Task: estimate the r2SCAN meta-GGA result for an O atom (bonded to 1 In and 2 Ga at 1.80 to 2.18 Å) in a-In-Ga-O (cation ratio In:Ga = 1:5) (defect-free, quenched sample 3) (remark: such values missed their lab check; a learned potential made the glass).
Answer: quadrupole coupling C_Q of ¹⁷O 4.44 MHz and field-gradient asymmetry η 0.66

Task: estimate the HSE06 on r²SCAN geometries result for an O atom (bonded to 3 In; 3.78 Å from the defect) at an O vacancy (charge +2; the missing O was bonded to 3 In and 1 Zn; nearest metals In at 2.0 Å, Zn at 2.3 Å, In at 2.4 Å, In at 2.7 Å and In at 3.5 Å) in amorphous In-Zn oxide (In:Zn = 1:3) (remark: such values missed their lab check; a learned potential made the glass; includes a lasting rearrangement of the glass; the sign means little, as η is near 1).
Answer: quadrupole coupling C_Q of ¹⁷O 3.54 MHz

Task: estimate the LAK on r²SCAN geometries result for an O atom (bonded to 4 In; 3.95 Å from the defect) at an O vacancy holding two H (charge +2; as one H on metal and a hydroxyl; the missing O was bonded to 3 In; nearest metals In at 1.9 Å, In at 2.2 Å, In at 2.7 Å, In at 3.1 Å and In at 3.3 Å) in a-In-Zn-O (cation ratio In:Zn = 5:1) (remark: such values missed their lab check; a learned potential made the glass).
Answer: quadrupole coupling C_Q of ¹⁷O 0.92 MHz

Q: What does LAK on r²SCAN geometries give for an O atom (bonded to 2 In and 2 Zn; 3.47 Å from the defect) at interstitial H (charge +1; as a hydroxyl; nearest metals Zn at 2.4 Å, Zn at 2.5 Å, Zn at 2.6 Å, Ga at 2.9 Å and Zn at 3.2 Å) in amorphous In-Ga-Zn oxide (In:Ga:Zn = 2:1:3) (remark: such values missed their lab check; a learned potential made the glass; includes a lasting rearrangement of the glass; the sign means little, as η is near 1)?
A: The quadrupole coupling C_Q of ¹⁷O is -2.16 MHz.

Task: estimate the LAK on r²SCAN geometries result for an O atom (bonded to 1 In, 2 Ga and 1 Zn; 3.07 Å from the defect) at interstitial H (charge +1; as a hydroxyl; nearest metals Ga at 2.5 Å, In at 2.7 Å, Ga at 2.9 Å, In at 3.1 Å and Zn at 3.1 Å) in amorphous InGaZnO$_4$ quenched at 3 K/ps (remark: such values missed their lab check; a learned potential made the glass).
Answer: quadrupole coupling C_Q of ¹⁷O -2.67 MHz

Q: What does r2SCAN meta-GGA give for an O atom (bonded to 3 In and 1 Zn; 3.03 Å from the defect) at an O vacancy with one H 4.6 Å away (charge -1; as H on metal; the missing O was bonded to 3 In and 1 Zn; the metals nearest to the vacant site are In at 1.7 Å, In at 2.3 Å, In at 2.5 Å, In at 2.5 Å and Zn at 3.5 Å) in a-In-Zn-O (cation ratio In:Zn = 1:1) (remark: such values missed their lab check; a learned potential made the glass; it may ionize in a larger cell; metals trap two of the electrons, and in HSE06 such forms are almost never as stable as charge +1)?
A: The quadrupole coupling C_Q of ¹⁷O is 4.10 MHz and the field-gradient asymmetry η is 0.70.

Q: What does r2SCAN meta-GGA give for an O atom (bonded to 3 Ga; 2.67 Å from the defect) at an O vacancy (charge 0; the missing O was bonded to 3 Ga; nearest metals Ga at 1.5 Å, Ga at 1.6 Å, Ga at 2.6 Å, Ga at 3.5 Å and Zn at 3.5 Å) in amorphous multicomponent oxide with In, Ga and Zn cations in a mole ratio of 1:4:1 (remark: such values missed their lab check; a learned potential made the glass)?
A: The quadrupole coupling C_Q of ¹⁷O is 6.55 MHz and the field-gradient asymmetry η is 0.28.

Task: estimate the LAK on r²SCAN geometries result for an O atom (bonded to 4 In; 2.61 Å from the defect) at an O vacancy holding two H (charge 0; as two H on metals; the missing O was bonded to 4 In; nearest metals In at 2.2 Å, In at 2.2 Å, In at 2.2 Å, In at 2.4 Å and In at 3.7 Å) in a-In-Ga-O (cation ratio In:Ga = 3:1) (remark: such values missed their lab check; a learned potential made the glass).
Answer: quadrupole coupling C_Q of ¹⁷O -3.01 MHz

Task: estimate the r2SCAN meta-GGA result for an O atom (bonded to 1 In, 1 Ga and 1 Zn at 1.85 to 2.05 Å) in amorphous multicomponent oxide with In, Ga and Zn cations in a mole ratio of 1:3:6 (defect-free, quenched sample 6) (remark: such values missed their lab check; a learned potential made the glass).
Answer: quadrupole coupling C_Q of ¹⁷O 5.23 MHz and field-gradient asymmetry η 0.66

Q: What does HSE06 on r²SCAN geometries give for an O atom (bonded to 1 In, 1 Ga and 1 Zn; 3.57 Å from the defect) at an O vacancy (charge +2; the missing O was bonded to 1 In and 2 Zn; nearest metals Zn at 1.9 Å, Zn at 2.2 Å, Zn at 2.6 Å, In at 3.0 Å and In at 3.4 Å) in amorphous multicomponent oxide with In, Ga and Zn cations in a mole ratio of 1:1:4 (remark: such values missed their lab check; a learned potential made the glass)?
A: The quadrupole coupling C_Q of ¹⁷O is 4.34 MHz.

Task: estimate the LAK on r²SCAN geometries result for an O atom (bonded to 1 Ga and 2 Zn; 2.68 Å from the defect) at an O vacancy holding one H (charge -1; as H on metal; the missing O was bonded to 1 In and 2 Ga; nearest metals Ga at 1.9 Å, Ga at 1.9 Å, Zn at 3.0 Å, Ga at 3.1 Å and Ga at 3.2 Å) in amorphous multicomponent oxide with In, Ga and Zn cations in a mole ratio of 1:2:1 (remark: such values missed their lab check; a learned potential made the glass; it may ionize in a larger cell; metals trap two of the electrons, and in HSE06 such forms are almost never as stable as charge +1; includes a lasting rearrangement of the glass).
Answer: quadrupole coupling C_Q of ¹⁷O 4.55 MHz

Task: estimate the HSE06 on r²SCAN geometries result for an O atom (bonded to 2 In and 2 Zn; 3.09 Å from the defect) at an O vacancy (charge 0; the missing O was bonded to 1 In and 3 Zn; nearest metals Zn at 1.5 Å, Zn at 1.7 Å, Zn at 1.8 Å, In at 2.8 Å and In at 2.9 Å) in a-In-Zn-O (cation ratio In:Zn = 1:2) (remark: such values missed their lab check; a learned potential made the glass).
Answer: quadrupole coupling C_Q of ¹⁷O -4.16 MHz